Computed values

Al on the Ge site (site 1 of 2) in ScGe₂SbTe₅ (#156) (1-in-8 replacement) was studied in SevenNet-0 (machine-learned potential) (remark: doubtful: it includes the strain energy of another functional's geometry), where its energy of substitution equals -0.2 eV. CaMgSnPBr3 (Pmmm) was studied in MACE-MPA-0 (machine-learned potential) (remark: doubtful: the cell and its end members may not have kept one structure), where its mixing energy relative to Mg₂SnPBr₃ and Ca₂SnPBr₃ in the P4/mmm structure equals 4.980 meV atom⁻¹. A neutral Al vacancy in Cu2GaAlS4 (I-4) (32-atom cell, from the pure elements) was studied in GGA-PBE, where its defect formation energy equals 3.8 eV. Within GGA-PBE, sodium silver oxide (Na₃AgO) (#221) is found to have a harmonic mean of the directional hole effective masses of 0.318 mₑ.